| compound | system | method | remark | result |
|---|---|---|---|---|
| H-covered Si(001)-2×1 | reaction SnH4(g) + H* → SnH3* + H2(g) (exchange with a surface group; the two bonds swap partners) at a surface Ge atom next to Ge, 2.36 nm² cell | transition-state theory on ωB97M-V//r2SCAN+rVV10 with a CCSD(T) cluster correction | not checked against measurements | log10 of the number of barrier crossings per second per free site from the gas at 1 Torr, 400 °C -11.6; log10 of the number of barrier crossings per second per free site from the gas at 1 Torr, 600 °C -8.2; log10 of the number of barrier crossings per second per free site from the gas at 1 Torr, 800 °C -6.0; log10 of the number of barrier crossings per second per free site from the gas at 1 Torr, 1000 °C -4.4; lg(k/s⁻¹), adsorbed state → TS, at 400 °C -4.0; lg(k/s⁻¹), adsorbed state → TS, at 600 °C -0.3 |
| Si(111), with one H on each top Si atom | etch step (*Si)3SiF + H2O(g) → (*Si)2SiF(OH) + *SiH (H2O breaking the Si-Si back bond), 1.15 nm² cell | transition-state theory on RPBE//r2SCAN+rVV10 | r2SCAN+rVV10 missed its lab check on barriers | common logarithm of the reaction frequency per free site in s⁻¹ at 25 °C, gas supplied at 1 Torr -30.0; common logarithm of the reaction frequency per free site in s⁻¹ at 250 °C, gas supplied at 1 Torr -16.2; common logarithm of the reaction frequency per free site in s⁻¹ at 600 °C, gas supplied at 1 Torr -8.6 |
| α-quartz SiO2(10-10) with 7.6 vicinal silanols per nm² | etch step (*O)3Si(OH) + HF(g) → (*O)3SiF + H2O(g) (HF replacing OH), simulation cell of 1.31 nm² | transition-state theory on r2SCAN+rVV10 | this method missed its lab check on barriers | decadic logarithm of the barrier-crossing frequency per vacant site in s⁻¹ from the gas at 1 Torr and 250 °C -2.8; decadic logarithm of the barrier-crossing frequency per vacant site in s⁻¹ from the gas at 1 Torr and 600 °C -0.8; log₁₀[k(25 °C)/s⁻¹] for reaction from the adsorbed complex -7.0; log₁₀[k(250 °C)/s⁻¹] for reaction from the adsorbed complex 1.3; log₁₀[k(600 °C)/s⁻¹] for reaction from the adsorbed complex 5.8 |